{"formula": "NbWMo2S8", "sg": "Pmm2", "case": "neutral Mo vacancy (site 1 of 2), 24-atom cell, from the pure elements", "xc": "r2SCAN+D3(BJ)", "formation energy [eV]": 6.9}